Calculated properties

At the r2SCAN+rVV10 level, a 4-atom Ni cluster on α-cristobalite SiO2(101) with 4.9 F per nm² (unreacted with the surface) (remark: this method missed its lab check) shows an energy of the heaped or upright form less the flat-lying form of -0.73 eV. According to r2SCAN+rVV10, a surface Zr atom (bonded to 6 O, and to Br of the adsorbate; 1.7 Å below the adsorbate-free surface's top heavy atom) beside reacted HBr (split into Br (on Zr) and H (on O)) on hydroxylated monoclinic ZrO2(-111) surface (4.5 bridging OH/nm²) (0.75 nm⁻² coverage) (remark: other products may be lower) has a length of the shortest zirconium–oxygen bond of 2.08 Å, a longest Zr–O bond of 2.26 Å and a zirconium–bromine bond distance to the adsorbate of 2.79 Å. According to PBE0-D3(BJ), the gas-phase reaction AlH3(NH2Me) → AlH3 + MeNH2 (remark: this method missed its lab check) has a bond dissociation enthalpy at 298 K of 131.4 kJ mol⁻¹ and a reaction entropy change at 298 K, 1 bar of 139 J/(mol K). At the PBE0-D3(BJ) level, the gas-phase reaction SnCl2 + HF → SnFCl + HCl (remark: not checked against measurements; the saddle lies below the separated products; the reactants first form a complex; the barrier from the reactants' complex may be much higher) shows a HTS − ΣH(separated reactants) at 298 K, one step of -6.6 kJ mol⁻¹ and an activation entropy at 298 K and 1 bar for a single step, relative to separated reactants of -133 J/(mol K). At the vdW-DF2 level, the BH3 adsorption complex on clean Ru(0001) (0.99 intact molecules per nm²) shows a shortest B-Ru bond length between adsorbate and surface of 2.23 Å. At the RPBE//r2SCAN+rVV10 level, the reaction In* + F* + H2(g) → InH* + HF(g) at a top In atom (originally bonded to 6 F) on InF3 surface with (01-12) orientation (1.17 nm^2 surface supercell) (remark: not checked against measurements; a state may be metastable) shows a reaction energy of ligand uptake of 0.98 eV. At the transition-state theory on rev-vdW-DF2//r2SCAN+rVV10 level, the reaction W(CO)5* → W(CO)4* + CO* (further dissociation; following W(CO)6 → W(CO)5* + CO*; the grafted W is bonded to four Mo of the surface) on adsorbate-free Mo(110) (periodic surface cell, 1.12 nm²) (remark: not checked against measurements; the products lie above the transition state) shows a log10 k (s⁻¹) for barrier crossing starting from an intermediate, 100 °C of 7.0, a log10 k (s⁻¹) for barrier crossing starting from an intermediate, 200 °C of 8.4, a log10 k (s⁻¹) for barrier crossing starting from an intermediate, 300 °C of 9.2 and a log10 k (s⁻¹) for barrier crossing starting from an intermediate, 400 °C of 9.8. According to r2SCAN+rVV10, the etch step (*Si)SiHF2 → *SiF + SiHF(g) (SiHF leaving) on Si(111) with a full layer of H, one on each top Si atom (1.15 nm^2 surface supercell) has a d(Si–F) of the new bond in the product of 1.62 Å. At the rev-vdW-DF2 level, substitutional Re on the Hf site in freestanding 1T-HfS2 monolayer shows a lowest-energy charge state for a mid-gap Fermi level of 0.00 e. According to r2SCAN, an O atom (bonded to 3 In and 1 Zn; 2.63 Å from the defect) at interstitial H (charge -1; as a hydroxyl; nearest metals Zn at 2.3 Å, In at 2.6 Å, In at 2.7 Å, In at 3.0 Å and In at 3.0 Å) in amorphous InGaZnO_x (In/Ga/Zn molar ratio 2/1/1) (remark: not checked against measurements; a learned potential made the glass; it may ionize in a larger cell; metals trap two of the electrons, and in HSE06 such forms are almost never as stable as charge +1; without the cell's charged background, about 0.2 eV higher per unit of positive charge; with the core hole its sign may differ) has an initial-state O 1s core-level binding energy shift relative to the O average in the defect-free film of 0.03 eV and an initial-state oxygen 1s core-electron binding energy minus that of the same atom without the defect of -0.18 eV. According to DD-PBE0, an interstitial O2 molecule in 10:1:1 amorphous In-Ga-Zn oxide (ratio In:Ga:Zn) (at a site beside a void where it rests at charge 0 as a triplet O2 molecule, with O bonded to In at 2.61 Å, and O bonded to Zn at 2.40 Å, Fermi level at the conduction band minimum, against O2 gas) (remark: a learned potential made the glass; not checked against measurements, and a related check on crystals missed; without dispersion; one site in one model) has a ΔEf (charge 0) of 1.69 eV, a ΔEf (charge -1) of 0.85 eV and a ΔEf (charge -2) of 0.15 eV. At the rev-vdW-DF2 level, SiH2N(CH3)2* on Si-terminated HfSi(210) (cell axes b < c < a) shows a Bader charge on the adsorbate (net) of -0.44 e, an adsorbate-induced work function change, one adsorbate per 1.07 nm² of -0.74 eV and a highest harmonic vibrational frequency of the adsorbate of 3019 1/cm. According to r2SCAN, an O atom (bonded to 3 Ga; 3.04 Å from the defect) at an O vacancy holding two H (charge +2; as one H on metal and a hydroxyl; the missing O was bonded to 3 Ga; nearest metals Ga at 1.8 Å, Ga at 1.8 Å, Ga at 2.6 Å, Ga at 3.1 Å and Ga at 3.5 Å) in amorphous Ga2O3 (remark: not checked against measurements; a learned potential made the glass; without the cell's charged background, about 0.2 eV higher per unit of positive charge; with the core hole its sign may differ) has an initial-state O 1s core-level binding energy shift relative to the O average in the defect-free film of 0.82 eV and an initial-state oxygen 1s core-electron binding energy minus that of the same atom without the defect of 0.08 eV. At the optB88-vdW//rev-vdW-DF2 level, Al/Ir-terminated IrAl(110): Al(Me-amd)(C2H5)2* -> Al(C2H5)2* + Me-amd* (Me-amd: N,N'-dimethylacetamidinate) (remark: this method puts whole depositions too far uphill) shows a reaction energy at infinite separation of the adsorbed species of 0.10 eV. At the binary-encounter-Bethe (BEB) theory on Hartree-Fock orbitals with an ωB97M-V threshold level, gaseous SiEtCl (name: chloro(ethyl)silicon) (remark: not checked against measurements) shows a total EI cross section (70 eV) of 12.1 Å², a total EI cross section (100 eV) of 11.5 Å², a total EI cross section (200 eV) of 8.79 Å², a total EI cross section (500 eV) of 5.00 Å² and a total EI cross section (1000 eV) of 2.99 Å². According to PBEsol, BaIrP [P213] (relaxed using the r2SCAN functional) has a ballistic conductance per unit area across the (001) plane of 0.191 ×10¹⁵ S/m², a ballistic conductance per unit area across the (110) plane of 0.196 ×10¹⁵ S/m² and a ballistic conductance per unit area across the (111) plane of 0.204 ×10¹⁵ S/m². According to RPBE on r2SCAN geometries, dissolved Ru in tantalum [Im-3m] (remark: the same calculation in r2SCAN missed its lab check on differences between solutes) has a Q_vac (equilibrium, from the most stable site) of 4.46 eV. According to RPBE on r2SCAN+rVV10 geometries, a shorted capacitor of polar (Pca21) ZrO2 (001) between Pd(111) electrodes (8 cation planes thick, fcc Pd strained to fit the film, abrupt single-domain model, polarization counted from cubic fluorite) (remark: not checked against measurements; the electrode is strained by up to 5.9%) has a through-thickness electric field in the film (positive along P, negative against it) of 1.7 MV/cm. According to CCSD(T)//ωB97X-D3(BJ), gaseous TiBr4 (name: titanium tetrabromide) has a first vertical ionization energy of 10.61 eV. At the DD-PBE0 level, missing oxygen atom in amorphous In-Zn oxide with an In-to-Zn atomic ratio of 1:3 (realization no. 5 of the 153-atom cell, electron chemical potential at the CBM, atomic reference ½O2) (remark: a learned potential made the glass; not checked against measurements) shows a minimum formation energy among the sites for charge +2 of 2.73 eV and a minimum formation energy among the sites for charge 0 of 2.12 eV. According to LAK on r2SCAN geometries, SnO2 (P42/mnm) with Ti on 4.17% of the Sn sites (1.1×10²¹ cm⁻³) (periodic array of neutral dopants, at the undoped r2SCAN lattice, no spin-orbit coupling) (remark: not checked against measurements) has a change in VBM energy due to doping, with the host atom cores as reference of 0.038 eV, a fraction of spectral weight preserved at the valence band edge of 99 %, a Ti contribution to the valence band maximum of 0.0 %, a doping-induced conduction band edge shift (aligned at the host cores) of 0.135 eV, a remaining spectral weight at the bottom of the conduction band of 95 % and a Ti share of the CB edge of 0.8 %. At the harmonic transition-state theory on RPBE//rev-vdW-DF2 level, the reaction CH2CHCCH* → CHCHCCH* + H* on Ir(211) shows a log10 k_fwd (s⁻¹) at 200 °C of 7.1, a log10 k_fwd (s⁻¹) at 300 °C of 8.2, a log10 k_fwd (s⁻¹) at 400 °C of 8.9, a log10 of the reverse rate constant in s⁻¹ at 300 °C, per site at unit coverages of 6.8 and a log10 of the reactive sticking coefficient at 300 °C of 0.0. According to ωB97M-V//ωB97X-D3(BJ), the gas-phase dissociative electron attachment e⁻ + Zr(tBu)Cl3 → Zr(tBu)Cl2 + Cl⁻ (remark: not checked against measurements) has a 0 K thermochemical threshold energy of 1.46 eV. At the r2SCAN+rVV10 level, the MoN/o-Hf0.5Zr0.5O2/MoN stack in short circuit ((111)-oriented Pca2_1 film, N-terminated (0001) electrodes) (6 cation planes thick, ordered alloy, NiAs-type MoN strained to fit the film, abrupt single-domain model, polarization counted from cubic fluorite, at the interface that the polarization points away from) (remark: not checked against measurements; the electrode is strained by up to 5.4%; an electrode reconstructed) shows a Zr(film)–Mo(electrode) contacts per unit interface area of 4.4 per nm², a minimum distance between Zr in the film and Mo in the electrode of 3.86 Å and a ⟨d⟩ of Zr(film)–Mo(electrode) contacts of 3.86 Å.